Calculated properties

With HISS, we obtain for the H-decorated N_O defect in the near-interface region of a-Al2O3 on bixbyite In2O3(001) (7.2 Å into the bixbyite In2O3 from interface 1) (remark: one site in one model; not checked against measurements) a ΔE_pass (vs. molecular H2, EF at bixbyite In2O3 midgap, negative if exothermic) of -1.46 eV.

Calculations on Sn on In's site with added H near the interface of amorphous HfO2 on amorphous In2O3 (6.6 Å into the amorphous In2O3 from interface 1) with DFT-HSE06 (remark: one site in one model; not checked against measurements) yield a ΔE_pass relative to H2 molecules, EF at mid-gap of a-In2O3 (negative = exothermic) of -2.70 eV.

Calculations on an N dangling bond (backed by two Si) with added H near the interface of SiO2 on Si3N4 (0.4 Å into the amorphous Si3N4 from interface 1) with DFT-HSE06 (remark: one site in one model; a lower structure may be missing; not checked against measurements) yield a ΔE_pass relative to H2 molecules, EF at mid-gap of a-Si3N4 (negative = exothermic) of -1.30 eV.

With HISS, we obtain for O-deficient site (V_O) with 2 H added, close to the a-Al2O3/a-InGaZnO4 interface (1.6 Å into the amorphous InGaZnO4 from interface 2) (remark: one site in one model; includes a wider rearrangement of the stack; a lower structure may be missing; the passivant doesn't stay bonded at the defect; a nearby site is lower; a lower state of another sort isn't counted; an unsure charge correction; not checked against measurements) a ΔE_pass relative to H2 molecules, EF at mid-gap of a-InGaZnO4 (negative = exothermic) of -2.90 eV.